Within DFT-HSE06, Sr3Ca3HfO8 in C2/m (-1% uniaxial strain along [001]) is found to have a distance from hafnium to the furthest atom in its first coordination sphere of 2.119 angstrom and a mean transverse strain ε$_{trans}$ of 0.228 %.

AlWTiHf$_2$N$_5$ in No. 44 (+2% uniaxial strain parallel to [010]) was studied in DFT-r2SCAN, where its distance from hafnium to the furthest atom in its first coordination sphere equals 2.297 angstrom and its mean transverse strain ε$_{trans}$ equals -0.391 %.

Within DFT-r2SCAN, HfZr$_2$Rh$_3$ in No. 71 (under biaxial strain of -0.5% in the (001) plane) is found to have a distance from hafnium to the furthest atom in its first coordination sphere of 2.711 angstrom and a strain along the (001) plane normal of 0.492 %.

Within DFT-HSE06, hafnium silicate in No. 65 (under biaxial strain of -2.4% in the (010) plane) is found to have a distance from hafnium to the furthest atom in its first coordination sphere of 2.092 angstrom and a strain along the (010) plane normal of 0.407 %.

HfRh$_5$ in No. 65 (under biaxial strain of -1.5% in the (100) plane) was studied in DFT-r2SCAN, where its distance from hafnium to the furthest atom in its first coordination sphere equals 2.758 angstrom and its strain along the (100) plane normal equals 1.559 %.

ScHfNO$_2$ in No. 24 was studied in DFT-HSE06, where its distance from hafnium to the furthest atom in its first coordination sphere equals 2.193 angstrom.

HfZr$_2$Pd$_4$As$_4$ in No. 6 (+0.75% uniaxial strain parallel to [001]) was studied in DFT-r2SCAN, where its distance from hafnium to the furthest atom in its first coordination sphere equals 3.211 angstrom and its mean transverse strain ε$_{trans}$ equals -0.253 %.

Within r2SCAN+D3(BJ), HfPtS$_4$ in No. 1 is found to have a distance from hafnium to the furthest atom in its first coordination sphere of 2.600 angstrom.

Within DFT-r2SCAN, Ca$_2$HfNb$_3$Ir$_4$ in No. 21 is found to have a distance from hafnium to the furthest atom in its first coordination sphere of 2.647 angstrom.

Within DFT-r2SCAN, Hf$_2$N$_2$O in No. 12 (under biaxial strain of +2% in the (001) plane) is found to have a distance from hafnium to the furthest atom in its first coordination sphere of 2.438 angstrom and a strain along the (001) plane normal of -1.310 %.

HfZr$_2$Ni$_4$Ge$_4$ in No. 71 (+0.5% uniaxial strain parallel to [100]) was studied in DFT-r2SCAN, where its distance from hafnium to the furthest atom in its first coordination sphere equals 2.754 angstrom and its mean transverse strain ε$_{trans}$ equals -0.144 %.

Ti$_{12}$HfIn$_3$ in No. 44 (P = 6 GPa) was studied in DFT-r2SCAN, where its distance from hafnium to the furthest atom in its first coordination sphere equals 2.931 angstrom and its (V − V$_0$)/V$_0$ equals -4.711 %.

HfZrO2Se2 in Pmm2 (at 8 GPa) was studied in DFT-PBEsol, where its distance from hafnium to the furthest atom in its first coordination sphere equals 1.948 angstrom and its (V − V$_0$)/V$_0$ equals -6.760 %.

Ag2HfSe3 in C2/m (at 2 GPa) was studied in DFT-r2SCAN, where its distance from hafnium to the furthest atom in its first coordination sphere equals 3.210 angstrom and its (V − V$_0$)/V$_0$ equals -4.800 %.

ordered Hf$_{0.5}$Ti$_{0.5}$Au in No. 12 (+1.2% uniaxial strain parallel to [100]) was studied in DFT-r2SCAN, where its distance from hafnium to the furthest atom in its first coordination sphere equals 3.820 angstrom and its mean transverse strain ε$_{trans}$ equals -0.390 %.

Ba$_3$HfTi$_2$O$_9$ in No. 38 was studied in DFT-r2SCAN, where its distance from hafnium to the furthest atom in its first coordination sphere equals 2.102 angstrom.